Computed values

Q: What does r2SCAN on HSE06 geometries give for the complex formed by substitutional gold and sodium in an interstitial position in diamond cubic Si (Q = +1, S = 1/2, point group ~Cs) (remark: the ground state is unsure)?
A: The total spin population on the Au atoms is 0.15 electrons, the total spin population on the Na atoms is 0.01 electrons and the total spin population on the Si atoms is 0.85 electrons.